{"compound": "a-GaZnO (Ga:Zn = 2:1)", "system": "Ga atom (bonded to 4 O at 1.81 to 1.87 Å) (the highest in coupling of 3 such), sample 3, generated by quenching, no defect introduced", "method": "LAK on r²SCAN geometries", "remark": "such values missed their lab check; a learned potential made the glass", "C_Q (e²qQ/h) of ⁷¹Ga [MHz]": 21.0}
{"compound": "am-Ga2O3", "system": "O atom (bonded to 3 Ga at 1.83 to 1.89 Å) (the highest in coupling of 3 such), sample 6, generated by quenching, no defect introduced", "method": "LAK on r²SCAN geometries", "remark": "such values missed their lab check; a learned potential made the glass", "¹⁷O C_Q [MHz]": 6.49}
{"compound": "GaP", "system": "Mg_Ga–V_P center, minimum-energy configuration at every charge state", "method": "HSE06 hybrid DFT", "remark": "not checked against measurements", "ΔEf (q = 0) at a hydrostatic volume change ΔV/V0 = -1.5% [meV]": -63, "ΔEf (q = 0) at a hydrostatic volume change ΔV/V0 = +1.5% [meV]": 43, "strain-induced change in formation energy of the defect in charge state 0, most favourable orientation, (001) biaxial strain of -2% [meV]": -181, "strain-induced change in formation energy of the defect in charge state 0, most favourable orientation, (001) biaxial strain of +2% [meV]": 13, "ΔE_form (-1% strain, uniaxial stress ∥ [110], q = 0, most stable orientation) [meV]": -56, "ΔE_form (+1% strain, uniaxial stress ∥ [110], q = 0, most stable orientation) [meV]": -8}
{"compound": "a-InZnO (In:Zn = 1:2)", "system": "Zn atom (bonded to 3 O and 1 H; to 4 O without the defect; 1.94 Å from the defect) at an O vacancy holding two H (charge +2; as one H on metal and a hydroxyl; the missing O was bonded to 1 In and 3 Zn; nearest metals Zn at 1.9 Å, Zn at 2.0 Å, In at 2.2 Å, Zn at 2.2 Å and Zn at 2.8 Å)", "method": "r2SCAN meta-GGA", "remark": "not checked against measurements; a learned potential made the glass; without the cell's charged background, about 0.2 eV higher per unit of positive charge; with the core hole its sign may differ", "ΔEB(Zn 1s, initial state) with respect to the pristine-film Zn average [eV]": 1.12, "Zn 1s binding energy shift in the initial-state approximation, relative to the same atom without the defect [eV]": 0.88}
{"compound": "reaction Ir(EtCp)(chd)* → Ir(chd)* + (EtCp)* on Ir(211) precovered with 1.6 (EtCp) per nm²", "system": "1.82 nm² cell, chd: 1,3-cyclohexadiene", "method": "RPBE//rev-vdW-DF2", "remark": "the barrier may be far too high, as the path may not begin at the reactant's lowest pose; it binds differently on the clean surface", "coverage-induced shift of the transition-state energy from its clean-surface value, both relative to the gas phase [eV]": 3.95}
{"compound": "monoclinic HfO2", "space_group": "P21/c", "system": "Zr on Hf's site next to a vacancy of O, charge +1, spin 1/2, on the O site with 3 Hf at a mean 2.08 Å, about C1 symmetry, nucleus: Zr with 6 O at 2.03 to 2.24 Å, part of the defect and with the most spin", "method": "HSE06 hybrid DFT", "CQ(⁹¹Zr) [MHz]": -55.7, "asymmetry parameter of the electric-field-gradient (EFG) tensor": 0.45, "integrated spin magnetization in the atom's Voronoi volume [electrons]": 0.291, "s-orbital spin population in the atom's PAW sphere [electrons]": 0.026, "p-orbital spin population in the atom's PAW sphere [electrons]": 0.008, "atomic d spin population ρd (PAW sphere) [electrons]": 0.102}
{"compound": "orthorhombic Hf0.5Zr0.5O2 between TiN(111) electrodes with 5.6 more O per nm²", "system": "added Si atom (bonded to 3 N at 1.78 to 1.86 Å and 2 O at 1.83 to 1.86 Å; in the electrode's outer plane that the polarization points towards) at Si on Ti's site (in the electrode's outer plane that the polarization points towards) in a stack", "method": "PBEsol ΔSCF on r²SCAN geometries", "remark": "atoms' shifts narrowly missed their lab check; one small model of the interface; the oxide has a head-to-head domain wall; the oxide's binding energies are probably too high", "Fermi-level-referenced Si 2p binding energy (calibrated with one measured line) [eV]": 102.17}
{"compound": "alpha-Al2O3", "space_group": "R-3c", "system": "Y on Al's site next to a vacancy of O, charge 0, atom: Al with 5 O at 1.84 to 2.01 Å, 1.9 Å from the defect", "method": "r²SCAN ΔSCF", "remark": "such values missed their lab check, which had only other elements", "Al 2p core-electron binding energy shift (ΔCEBE) relative to the pristine lattice [eV]": -0.89, "Al 2p initial-state CLS vs. defect-free bulk [eV]": -0.25, "final-state contribution to the Al 2p core-level shift relative to the perfect crystal [eV]": -0.64}
{"compound": "4H-SiC", "space_group": "P63mc", "system": "Zn on Si's site, 4H polytype, charge -1, spin 1/2, on the hexagonal site of Si, about Cs symmetry, nucleus: C with 4 Si at 1.88 to 1.90 Å, 6.32 Å from the atom with the most spin, mean of 2 alike", "method": "DD-PBE0 on HSE06 geometries", "¹³C isotropic hyperfine parameter a_iso [MHz]": 3.66, "dipolar part of the ¹³C hyperfine interaction, (A∥ − A_iso)/2 [MHz]": 2.87, "integrated spin magnetization in the atom's Voronoi volume [electrons]": 0.024}
{"compound": "NH-terminated TiN(111) (1 ML of NH on the sites of the next N layer)", "system": "O atom (bonded to C) of intact adsorbed CO, θ = 1.08 nm⁻²", "method": "r²SCAN on r²SCAN+rVV10 geometries", "remark": "an idealized termination; a bond of the surface opens", "Bader charge on O in the ground state [e]": -1.16}
{"compound": "wurtzite AlN", "space_group": "P63mc", "system": "Ge on Al's site next to a vacancy of Al, charge +1, spin 3/2, about Cs symmetry, nucleus: Al with 4 N at 1.87 to 1.90 Å, 4.61 Å from the atom with the most spin", "method": "DD-PBE0 on HSE06 geometries", "remark": "the isotropic part lacks core polarization", "²⁷Al isotropic hyperfine coupling constant [MHz]": -9.34, "axial part b of the aluminum-27 hyperfine interaction (A∥ = A_iso + 2b) [MHz]": 0.32}
{"compound": "Si", "system": "Au_Si–Cr_i center, charge -1, spin 2, about Cs symmetry, nucleus: Si with 4 Si at 2.32 to 2.36 Å, 4.83 Å from the atom with the most spin", "method": "PBEsol on HSE06 geometries", "remark": "not a gapped ground state in this method; sensitive to the k-mesh; the isotropic part lacks core polarization", "isotropic part of the ²⁹Si hyperfine tensor [MHz]": -16.6, "²⁹Si anisotropic HFCC A_aniso (A∥ = A_iso + 2A_aniso) [MHz]": -0.97}
{"compound": "ZnO", "system": "P_O defect, net magnetization 0 μB (q = +3), 1 μB (q = +2), metastable geometry for q = +3", "method": "HSE06 hybrid DFT", "remark": "the same atoms are lower as another defect; a lower electronic state was found; it has rearranged away from the named sites; one charge is never the lowest (negative U); such values missed their lab check", "Franck–Condon relaxation energy in charge state +3 after a vertical transition from charge state +2 [eV]": 2.54}
{"compound": "dissociative electron ionisation of isolated Fe(CO)3(N2) (products: Fe(CO)3, N2⁺, 2 e⁻)", "method": "CCSD(T)//ωB97X-D3(BJ)", "remark": "not checked against measurements; some of this molecule's thresholds have a large triples correction; spin-contaminated", "0 K thermochemical threshold energy [eV]": 16.35}
{"compound": "rock salt GaN with Li on 2.08% of the cation sites and Ti on 4.17% of the cation sites", "system": "stress-free, one quasi-random Ga45Ti2LiN48 cell", "method": "DFT-LDA", "remark": "not checked against measurements", "cell length a [Å]": 4.185}
{"compound": "TiSi", "space_group": "Pnma", "system": "Ga migration by the vacancy mechanism, on Si's site, paired with a vacancy of Si, axes b < c < a, rich limits set by the pure elements or spontaneous vacancies, ignoring other compounds", "method": "RPBE on r²SCAN geometries", "remark": "the same calculation in r2SCAN missed its lab check; diffusion in real samples may be far faster", "activation energy of diffusion with equilibrium vacancies, Ti-rich [eV]": 3.81, "activation energy of diffusion with equilibrium vacancies, Si-rich [eV]": 5.29}
{"compound": "NiAl", "space_group": "Pm-3m, no. 221", "system": "tungsten atoms randomly occupying aluminum lattice sites, 11.8 defects per 100 lattice sites, i.e. 24% of the Al sublattice, static lattice, directionally averaged", "method": "r²SCAN + Kubo-Greenwood on PBEsol geometries", "residual resistivity ρ0 [uOhm cm]": 126, "ρ_res/c (c = defect concentration) [μΩ cm per % of sites]": 11}
{"compound": "MgO", "space_group": "Fm-3m", "system": "Hg on Mg's site, charge -1, spin 1/2, about Oh symmetry, nucleus: Mg with 6 O at 1.93 to 2.13 Å, 4.29 Å from the atom with the most spin, mean of 6 alike", "method": "DD-PBE0 on HSE06 geometries", "magnesium-25 quadrupole coupling constant eQV_zz/h [MHz]": -11.0, "integrated spin magnetization in the atom's Voronoi volume [electrons]": 0.007}
{"compound": "reaction Sc(Me-amd)Cp2* → Sc(Me-amd)(Cp)* + (Cp)* on Sc/Si-terminated ScSi(010) (axes c < a < b)", "system": "Me-amd: N,N'-dimethylacetamidinate", "method": "r²SCAN+rVV10//rev-vdW-DF2", "remark": "the same calculation in rev-vdW-DF2 missed its lab check", "apparent activation energy relative to the gas-phase reactant [eV]": -2.58}
{"compound": "fluorinated anatase-phase TiO2(101) with 5.2 and 5.2 nm⁻² of terminal and bridging F respectively, after replacing 2.6 nm⁻² O by 2 F each", "system": "1.16 nm² surface cell", "method": "r²SCAN+rVV10", "remark": "a rebuilt layer, which a real surface needn't reach", "mean Bader atomic charge qB of added F bonded to 2 neighboring Ti, one or more of them over 0.6 Å higher than the F [e]": -0.71, "average F-Ti bond length for added F bonded to 2 Ti (at least one of them more than 0.6 Å above the F) [Å]": 1.989}
{"compound": "SiO2(101) (α-cristobalite, 4.9 single silanols/nm²)", "system": "band of the Si-O stretch of O bonded to Al and Si (mixed with the Al-O stretch of O bonded to Al and Si; one mode per cell) at the reacting site after the step Al-O-H* + Hf(NMe2)4 → Al-O-Hf(NMe2)3* + HNMe2 (earlier: AlMe3 monomer binds at O-H and loses Me as CH4, then H2O replaces the grafted group's Me with OH, releasing CH4 (twice)), cell area 1.6 nm²", "method": "r²SCAN+rVV10", "remark": "not checked against measurements; the product may have lower forms", "infrared intensity per cell for polarization perpendicular to the surface [km/mol]": 120}
{"compound": "restructured bare (0001) surface of β-Si3N4 following adsorption of 12.0 hydrogen atoms per square nanometer", "system": "1.50 nm² surface cell", "method": "r²SCAN+rVV10", "remark": "a rebuilt layer, which a real surface needn't reach", "E_HOMO of the slab's top half (vs. vacuum level) [eV]": -5.16, "CBM of the slab's upper half vs. vacuum [eV]": -0.58}
{"compound": "near-interface Si dangling bond (back bonds: 2 Si, 1 O) in Al2O3 on Si(001)", "system": "0.6 Å into the Si from interface 2, the lower (001) face of Si against Al2O3, total charge 0, reaction: Si-F + H2O → Si-OH + HF", "method": "HSE06 hybrid DFT", "remark": "one path at one site in one model; an end point may not be fully relaxed; the path dips below its end; not checked against measurements", "reverse energy barrier [eV]": 0.60, "energy difference between final and initial states, E_f − Ei [eV]": 1.37}
{"compound": "rock salt Al0.75Sc0.25N with Mg on 4.17% of the cation sites and Si on 4.17% of the cation sites", "system": "stress-free, one quasi-random Al32Sc12Si2Mg2N48 cell", "method": "r²SCAN+rVV10", "effective coordination number of Si": 5.9, "average bond length of Si [Å]": 1.967, "effective coordination number of N": 5.8, "average bond length of N [Å]": 2.072}
{"compound": "anatase TiO2 (I41/amd) doped with Sb on 1.56% of the Ti sites (4.6×10²⁰ cm⁻³)", "system": "periodically repeated neutral dopants, lattice constants fixed at the undoped r2SCAN values, no SOC", "method": "TASK on r²SCAN geometries", "remark": "the same calculation in HSE06 missed its lab check", "computed ΔEg (undoped host, same electron density, jellium background) [eV]": 0.027, "optical effective mass m*_opt of the dopant-free host with as many extra electrons and a uniform neutralizing background [m₀]": 0.812, "unscreened ωp of the jellium-compensated pristine host at equal electron concentration [eV]": 0.881}
{"compound": "aqueous-phase scission of the silicon–oxygen bond in SiF3-OSiH3 (a molecular model for SiO2) by H3PO4", "system": "no additional explicit H2O molecules, 1 mol/L etchant, associative route", "method": "LC-ωPBE-D3(BJ)/SMD//B3LYP-D4", "remark": "this method missed its lab check; in ωB97M-V/SMD it lies below a neighboring minimum, so is no barrier from that side", "Gibbs free energy of the second transition state (H transfer) relative to the separated reactants at 25 °C [kJ mol⁻¹]": 40.7}
{"compound": "gaseous LuH", "system": "name: lutetium monohydride", "method": "binary-encounter-Bethe (BEB) theory on G0W0 levels//ωB97X-D3(BJ)", "remark": "not checked against measurements", "electron-impact ionisation rate coefficient for Maxwellian electrons at kT = 2 eV [m³/s]": 1.5e-15, "electron-impact ionisation rate coefficient for Maxwellian electrons at kT = 3 eV [m³/s]": 6.3e-15, "electron-impact ionisation rate coefficient for Maxwellian electrons at kT = 5 eV [m³/s]": 2.3e-14, "electron-impact ionisation rate coefficient for Maxwellian electrons at kT = 10 eV [m³/s]": 7.3e-14}
{"compound": "SiHCl3 adsorbed on Si-terminated MnP-type RhSi(011) (axes b < a < c) precovered with 3.8 CH2CHCH2 per nm²", "system": "surface cell area 1.58 nm²", "method": "rev-vdW-DF2", "remark": "this method missed its lab check on clean surfaces; the layer has a lower arrangement that the search missed; it binds differently on the clean surface", "E_ads − E_ads(clean surface), positive if weaker [eV]": -0.02}
{"compound": "pre-reaction complex of the gas-phase protolysis AlH(CH3)(NH2) + NH3 → AlH(NH2)2 + CH4", "system": "singlet state", "method": "ωB97M-V//ωB97X-D3(BJ)", "remark": "not checked against measurements", "relative enthalpy at 298 K (vs. separated reactants) [kJ mol⁻¹]": -85.9}
{"compound": "2H-MoTe2 (P63/mmc) with Zr on 4.17% of the Mo sites (5.4×10²⁰ cm⁻³)", "system": "bulk layered crystal, periodic array of neutral dopants, at the undoped r2SCAN+rVV10 lattice, a competing form, site symmetry -6m2", "method": "r²SCAN+rVV10", "remark": "not checked against measurements", "energy relative to the lowest-energy form with site symmetry mm2 [eV]": 0.05, "mean nearest-neighbour distance of zirconium [Å]": 2.840, "Zr off-center displacement [Å]": 0.00, "total spin moment per impurity [μB]": 1.93}
{"compound": "reaction CH3CH2OH* → CH3CH2O* + H* on Ru(0001) precovered with 1.3 DMPD per nm²", "system": "1.59 nm² cell, dmpd: 2,4-dimethylpentadienyl", "method": "harmonic transition-state theory on RPBE//rev-vdW-DF2", "remark": "any barrier to entering the layer is left out", "base-10 logarithm of the reaction probability per incident gas molecule at 300 °C, if not blocked by the layer": -9.7}
{"compound": "GaN", "system": "Zn_Ga–Li_i center, minimum-energy configuration at every charge state", "method": "HSE06 hybrid DFT", "remark": "not checked against measurements", "ΔEf (q = 0) at a hydrostatic volume change ΔV/V0 = -1.5% [meV]": 108, "ΔEf (q = 0) at a hydrostatic volume change ΔV/V0 = +1.5% [meV]": -106, "formation enthalpy change of the defect in charge state 0 with -2% equibiaxial strain in the (001) plane [meV]": 233, "formation enthalpy change of the defect in charge state 0 with +2% equibiaxial strain in the (001) plane [meV]": -230, "ΔE_form (-1% strain, uniaxial stress ∥ [100], q = 0, most stable orientation) [meV]": 33, "ΔE_form (+1% strain, uniaxial stress ∥ [100], q = 0, most stable orientation) [meV]": -42}